We ran RPBE//r2SCAN+rVV10 on the reaction Ti* + ZrCl4(g) → [1 Zr in Ti's place]* + TiCl4(g) at a top Ti atom (originally bonded to 5 O) on bare anatase TiO2 (101) slab (surface unit cell of 1.55 nm²) (remark: not checked against measurements) and found that its reaction energy of the conversion is 0.35 eV.
We ran RPBE//r2SCAN+rVV10 on the reaction Ca* + MoF6(g) → [1 Mo in Ca's place, with 4 F adsorbed]* + CaF2(g) at a top Ca atom (originally bonded to 5 O) on pristine CaO(100) surface (surface unit cell of 1.37 nm²) (remark: not checked against measurements) and found that its reaction energy of the conversion is -4.94 eV.
We ran rev-vdW-DF2//r2SCAN+rVV10 on the reaction Cu* + BBr3(g) → [1 B in Cu's place, with 2 Br adsorbed]* + CuBr(g) at a top Cu atom (originally bonded to 1 O) on pristine Cu2O(111) surface (surface unit cell of 1.24 nm²) (remark: not checked against measurements; another spin state is close in energy; its electronic state is in doubt) and found that its reaction energy of the conversion is -2.51 eV.
When the reaction Sn* + 2 B(CH3)3(g) → [2 B in Sn's place, with 2 CH3 adsorbed]* + Sn(CH3)4(g) at a top Sn atom (originally bonded to 5 O) on pristine rutile SnO2(110) (surface unit cell of 1.29 nm²) is calculated with rev-vdW-DF2//r2SCAN+rVV10 (remark: not checked against measurements; a state may be metastable; sensitive to the slab's thickness), the reaction energy of the conversion is -3.42 eV.